Simulation summary

At the r2SCAN meta-GGA level, CoH<sub>6</sub>RbV in C2/m (remark: the magnetic order is undecided) shows a net magnetic moment of 0.0 μB/atom.

According to r2SCAN+rVV10, Ba2CrMn3P4 in P42/mcm (remark: the magnetic order is undecided) has a net magnetic moment of 0.0 μB/atom.

At the r2SCAN meta-GGA level, C<sub>2</sub>NaO<sub>2</sub>V<sub>3</sub> in P6<sub>3</sub>/mmc shows a net magnetic moment of 0.0 μB/atom.

At the r2SCAN meta-GGA level, AlCs<sub>2</sub>H<sub>5</sub> in P4/mmm shows a net magnetic moment of 0.0 μB/atom.